Relaxed structures from a DFT study of Mg on Hf's site next to Ti on Hf's site in HfO2 (Pca21)

They can include metastable forms and reference structures, such as a clean host or a free molecule. Learned potentials proposed many of the starting structures, and made any amorphous part.

A periodic cell (Hf46MgO96Ti, charge -3, net moment 1 μB), relaxed in r2SCAN:
144
Lattice="-5.2462 -10.0603 5.0588 -5.2462 5.0301 -10.1176 5.2462 -5.0301 -10.1176" pbc="T T T"
Hf -0.172 -1.123 -17.752
O -1.402 -4.834 -16.436
O -1.4 0.207 -16.44
O -0.701 -2.156 -15.877
Hf -2.487 -6.222 -15.194
Hf 0.163 -3.851 -15.174
Hf -2.445 -1.173 -15.181
Mg -5.045 -8.824 -15.06
O -3.85 -5.23 -13.91
O -1.222 -4.828 -13.9
O -3.836 -0.197 -13.905
O -1.219 0.197 -13.909
O -1.933 -7.19 -13.338
O -4.552 -2.873 -13.343
O 0.673 -2.872 -13.349
O -1.937 -2.158 -13.346
O -4.542 -7.889 -13.213
Hf -2.828 -8.893 -12.651
Hf -2.801 -3.865 -12.65
Hf -0.167 -1.172 -12.651
Hf -5.419 -6.219 -12.632
Hf -0.185 -6.212 -12.639
Hf 2.465 -3.87 -12.64
Hf -2.802 1.179 -12.636
O -4.037 -10.259 -11.364
O -1.404 -9.865 -11.379
O -4.031 -5.228 -11.373
O 1.165 -5.216 -11.371
O 3.751 -4.94 -11.449
O -1.426 -4.836 -11.371
O -4.031 -0.204 -11.376
O -1.405 0.193 -11.385
O -3.301 -7.919 -10.761
O -5.94 -7.174 -10.779
O -0.697 -7.198 -10.802
O -3.317 -2.869 -10.817
O 1.91 -2.871 -10.821
O -5.932 -2.169 -10.82
O -0.701 -2.16 -10.827
O -3.306 2.138 -10.801
Hf -2.426 -11.236 -10.092
Hf -5.07 -8.885 -10.112
Hf 0.167 -8.929 -10.077
Hf -2.445 -6.215 -10.105
Hf 2.797 -6.188 -10.114
Hf -5.087 -3.867 -10.109
Hf 0.163 -3.856 -10.116
Hf -2.451 -1.17 -10.117
Hf -5.073 1.171 -10.102
O 1.384 -5.229 -8.851
O 3.991 -4.826 -8.866
O -1.208 0.195 -8.861
O -3.85 -10.268 -8.846
O -1.226 -9.886 -8.826
O -3.837 -5.227 -8.847
O -6.459 -4.844 -8.85
O -1.222 -4.834 -8.843
O -3.82 -0.2 -8.84
O -6.425 0.18 -8.841
O -1.934 -12.28 -8.35
O -4.55 -7.905 -8.274
O 0.691 -7.88 -8.278
O -7.18 -7.193 -8.279
O -1.929 -7.184 -8.267
O 3.327 -7.206 -8.293
O -4.539 -2.869 -8.294
O 0.7 -2.866 -8.293
O -7.155 -2.166 -8.286
O -1.917 -2.168 -8.303
O -4.554 2.163 -8.287
Hf -2.768 -8.917 -7.593
Hf 2.445 -8.906 -7.583
Hf -5.425 -6.2 -7.583
Hf -0.166 -6.199 -7.576
Hf -2.789 -3.86 -7.588
Hf 2.476 -3.87 -7.616
Hf -5.412 -1.176 -7.576
Hf -0.16 -1.16 -7.591
Hf -2.794 1.191 -7.58
Hf -8.125 -3.816 -7.529
Ti -0.28 -11.335 -7.418
O -4.025 -10.256 -6.327
O 1.223 -10.257 -6.331
O -1.413 -9.812 -6.281
O -9.232 -5.286 -6.339
O -4.017 -5.229 -6.326
O 1.228 -5.216 -6.32
O -6.627 -4.814 -6.325
O -1.402 -4.825 -6.314
O -4.031 -0.193 -6.314
O -1.414 0.184 -6.336
O -0.733 -12.209 -5.776
O -3.317 -7.891 -5.759
O 1.919 -7.889 -5.753
O -5.95 -7.186 -5.767
O -8.554 -2.864 -5.753
O -3.321 -2.863 -5.78
O 1.936 -2.864 -5.751
O -5.929 -2.151 -5.751
O -0.692 -2.169 -5.78
O -3.326 2.161 -5.762
O -0.683 -7.177 -5.747
Hf -2.415 -11.248 -5.066
Hf -5.071 -8.877 -5.068
Hf 0.17 -8.922 -5.085
Hf -7.742 -6.157 -5.077
Hf -2.443 -6.204 -5.055
Hf -5.081 -3.86 -5.068
Hf -2.444 -1.17 -5.055
Hf 0.182 -3.844 -5.045
O -3.846 -10.251 -3.795
O -1.216 -9.86 -3.781
O -9.082 -5.249 -3.762
O -3.838 -5.216 -3.802
O -6.472 -4.828 -3.803
O -1.206 -4.847 -3.788
O -3.838 -0.202 -3.787
O -1.21 0.175 -3.817
O -4.544 -7.887 -3.254
O -1.918 -2.196 -3.269
O -1.943 -12.2 -3.206
O -7.172 -7.198 -3.246
O -1.929 -7.194 -3.231
O -4.556 -2.866 -3.245
O 0.696 -2.865 -3.223
Hf -2.797 -8.897 -2.535
Hf -5.433 -6.195 -2.545
Hf -0.173 -6.214 -2.524
Hf -2.8 -3.849 -2.515
Hf -0.165 -1.134 -2.486
O -4.033 -10.246 -1.261
O -1.416 -9.855 -1.251
O -4.046 -5.236 -1.276
O -1.418 -4.847 -1.255
O -5.957 -7.206 -0.758
O -3.315 -7.888 -0.728
O -3.337 -2.855 -0.73
O -0.7 -2.195 -0.699
Hf -2.462 -11.215 0.017
Hf -5.073 -8.848 0.033
Hf -2.466 -6.203 0.024
O -3.764 -5.139 1.214
O -3.85 -10.242 1.262
O -4.547 -7.855 1.782
